DFT results

an O vacancy near the interface of amorphous ZrO2 on amorphous Al2O3, 0.1 Å into the amorphous Al2O3 from interface 1 | HISS (remark: one site in one model; the glass itself may hold the carrier; the same calculation in HSE06 missed its lab check) | (-1/-2) charge transition level above the a-ZrO2 VBM: 5.82 eV